Calculated properties

HSE06 gives K$_{2}$FeP$_{2}$O$_{7}$ (101) in P$\bar{4}$2$_{1}$m, no. 113 (a half-occupied layer of O termination above K, a half-occupied layer of O and PO, from the bulk band edges) an electron affinity (EA) of 0.91 eV. HSE06 gives BaSrMgSbP (100) in Cmc2$_{1}$, no. 36 (BaSrMgSbP termination above BaSrMgSbP, from the bulk band edges) an electron affinity (EA) of 2.32 eV. r2SCAN predicts that the (311) surface of SrSn(PO4)2 in C2/c (ending in half a plane of O over half a plane of O and O, from the bulk band edges) has an electron affinity (EA) of 3.58 eV. r2SCAN gives Co$_{4}$SnS$_{8}$ (100) in F$\bar{4}$3m, no. 216 (2 S termination above 2 Co, from the bulk band edges) an electron affinity (EA) of 5.12 eV. r2SCAN predicts that Ca$_{2}$VN$_{3}$ (010) in C2/c, no. 15 (2 Ca termination above 2 N, from the bulk band edges) has an electron affinity (EA) of 0.79 eV. HSE06 predicts that C$_{14}$H$_{18}$O$_{12}$S$_{2}$Zn (021) in P$\bar{1}$, no. 2 (O termination above 3 H, from the bulk band edges) has an electron affinity (EA) of 3.22 eV. HSE06 predicts that trigonal bismuth(III) fluoride (10$\bar{1}$0) (F termination above BiF, F, F and BiF, from the bulk band edges) has an electron affinity (EA) of 1.75 eV. r2SCAN predicts that rubidium copper trichloride (001) in C2/c, no. 15 (Cl termination above Cu, from the bulk band edges) has an electron affinity (EA) of 6.50 eV.